Simulation summary

trigonal MnPt<sub>2</sub>Ni<sub>9</sub>(0001) surface in P-3m1 (thickness t = 12.4 Å) was studied in DFT (r2SCAN) (remark: doubtful: it includes the strain energy of another functional's geometry), where its surface energy equals 1.71 J/m². The (110) surface of Cs2KNiF6 in Fm-3m (9.4 Å film) was studied in CHGNet 0.3.0 (machine-learned potential), where its surface energy equals 0.33 J/m². The (11-20) surface of Fe5Co in P-3m1 (4.0 Å film) was studied in hybrid DFT (HSE06) (remark: doubtful: it includes the strain energy of another functional's geometry), where its surface energy equals 2.30 J/m². The (100) surface of KNa2P in Pmmn (9.8 Å film) was studied in DFT (LDA) (remark: doubtful: it includes the strain energy of another functional's geometry), where its surface energy equals 0.47 J/m². Within r2SCAN+SOC, tetragonal HfAuIn(110) surface in I4/mmm (thickness t = 4.8 Å) (remark: doubtful: it includes the strain energy of another functional's geometry) is found to have a surface energy of 1.22 J/m². Within r2SCAN+rVV10, monoclinic SrCuNiF<sub>6</sub>(100) surface in C2 (thickness t = 8.1 Å) is found to have a surface energy of 0.67 J/m². tetragonal Ti<sub>2</sub>Co(110) surface in I4/mmm (thickness t = 10.4 Å) was studied in DFT (r2SCAN) (remark: doubtful: it includes the strain energy of another functional's geometry), where its surface energy equals 2.14 J/m². Within MACE-MPA-0 (machine-learned potential), rhombohedral Fe<sub>5</sub>Pt(11-20) surface in R-3m (thickness t = 5.8 Å) (remark: not the ground state) is found to have a surface energy of 1.28 J/m². The (100) surface of Sr2Sb in I4/mmm (9.9 Å film) was studied in PET-MAD-S 1.6 (machine-learned potential), where its surface energy equals 0.49 J/m². Within DFT (LDA), tetragonal ZrPd<sub>3</sub>(100) surface in I4/mmm (thickness t = 5.9 Å) (remark: doubtful: it includes the strain energy of another functional's geometry) is found to have a surface energy of 2.34 J/m². Within DFT (LDA), trigonal Cu<sub>2</sub>SnP<sub>2</sub>(10-11) surface in P-3m1 (thickness t = 11.8 Å) (remark: doubtful: it includes the strain energy of another functional's geometry) is found to have a surface energy of 0.66 J/m². Within OFR2, rhombohedral Zr<sub>2</sub>GaC(11-20) surface in R-3m (thickness t = 9.9 Å) (remark: doubtful: it includes the strain energy of another functional's geometry) is found to have a surface energy of 2.26 J/m². tetragonal CaCuAl(100) surface in I4/mmm (thickness t = 8.6 Å) was studied in MACE-MPA-0 (machine-learned potential), where its surface energy equals 0.85 J/m². Within DFT (r2SCAN), the (100) surface of Au2Cu2SnSb in I4mm (8.3 Å film) is found to have a surface energy of 0.80 J/m². monoclinic Mg<sub>2</sub>Zn<sub>2</sub>S<sub>3</sub>Te(010) surface in Cm (thickness t = 8.0 Å) was studied in DFT (r2SCAN), where its surface energy equals 0.41 J/m². Within rev-vdW-DF2, the (11-20) surface of SrCaAu2Ga2 in P-3m1 (4.6 Å film) (remark: doubtful: it includes the strain energy of another functional's geometry) is found to have a surface energy of 0.94 J/m². monoclinic VSnS<sub>4</sub>(001) surface in P2<sub>1</sub>/c (thickness t = 9.3 Å) was studied in DFT (r2SCAN) (remark: doubtful), where its surface energy equals 0.24 J/m². Within TM, monoclinic La<sub>2</sub>PtSi<sub>2</sub>(010) surface in C2/m (thickness t = 8.6 Å) (remark: doubtful: it includes the strain energy of another functional's geometry) is found to have a surface energy of 1.51 J/m². Within HISS, the (0001) surface of Ir2Pt in P-3m1 (13.4 Å film) (remark: doubtful: it includes the strain energy of another functional's geometry) is found to have a surface energy of 3.33 J/m². The (001) surface of Ti2CrCN2 in Immm (13.3 Å film) was studied in r2SCAN+rVV10 (remark: doubtful: it includes the strain energy of another functional's geometry), where its surface energy equals 3.19 J/m². Within EAM (force field), orthorhombic WAg(110) surface in Cmme (thickness t = 10.3 Å) is found to have a surface energy of 1.81 J/m². Within DFT (r2SCAN), tetragonal PtTe(101) surface in P4<sub>2</sub>/mmc (thickness t = 10.2 Å) is found to have a surface energy of 0.59 J/m². Within MEAM (force field), the (0001) surface of 9R Li in R-3m (22.3 Å film) is found to have a surface energy of 0.37 J/m². Within optB88-vdW, cubic HfNbMn<sub>2</sub>(110) surface in Fm-3m (thickness t = 8.7 Å) (remark: doubtful: it includes the strain energy of another functional's geometry) is found to have a surface energy of 2.61 J/m². hexagonal Ca<sub>2</sub>Cu<sub>2</sub>PAs(11-20) surface in P-6m2 (thickness t = 8.1 Å) was studied in PET-MAD-S 1.6 (machine-learned potential), where its surface energy equals 1.16 J/m². orthorhombic Ag<sub>3</sub>AsS<sub>4</sub>(100) surface in Pmn2<sub>1</sub> (thickness t = 15.5 Å) was studied in PET-OMat-S (machine-learned potential), where its surface energy equals 0.21 J/m². tetragonal Fe<sub>2</sub>CoPt(100) surface in I-4m2 (thickness t = 7.2 Å) was studied in BEEF-vdW (remark: doubtful: it includes the strain energy of another functional's geometry), where its surface energy equals 2.16 J/m². The (100) surface of PtPd3 in I4/mmm (7.8 Å film) was studied in mBEEF (remark: doubtful: it includes the strain energy of another functional's geometry), where its surface energy equals 1.57 J/m². The (110) surface of Ti3NbRu4 in P4/mmm (4.3 Å film) was studied in PET-MAD-S 1.6 (machine-learned potential), where its surface energy equals 2.46 J/m². Within SevenNet-l3i5 (machine-learned potential), the (10-10) surface of CaCd2 in P63/mmc (5.1 Å film) is found to have a surface energy of 0.37 J/m². Within DFT (PBEsol), A15 Fe(001) surface (thickness t = 7.2 Å) is found to have a surface energy of 2.87 J/m². In experiments on Fe (bcc, Im-3m), the mean surface energy is 2.1 J/m². The (110) surface of HfNi2Te3 in C2/m (11.2 Å film) was studied in optPBE-vdW (remark: doubtful: it includes the strain energy of another functional's geometry), where its surface energy equals 0.59 J/m².